First-principles data

* rock-salt gallium nitride, -3% isotropic strain within the (001) plane: SevenNet-0+D3(BJ) (machine-learned potential) elastic strain energy 14.79 meV atom⁻¹, half-trace of the in-plane stress tensor (compression negative) -8.925 GPa
* hexagonal MoN (molybdenum mononitride) (P6<sub>3</sub>/mmc), +0.8% isotropic strain within the (10-10) plane: PET-OMat-S (machine-learned potential) elastic strain energy 2.946 meV atom⁻¹, half-trace of the in-plane stress tensor (compression negative) 5.651 GPa
* Fe7CoNi6 (P4/mmm), -2.4% uniaxial strain along [001]: MACE-MPA-0 (machine-learned potential) elastic strain energy 3.469 meV atom⁻¹, applied uniaxial stress (σ > 0 for tension) -3.818 GPa
* wurtzite InSb (P63mc), -1.5% biaxial strain in the (0001) plane: PET-OMAD-S+D3(BJ) (machine-learned potential) elastic strain energy 4.018 meV atom⁻¹, half-trace of the in-plane stress tensor (compression negative) -1.360 GPa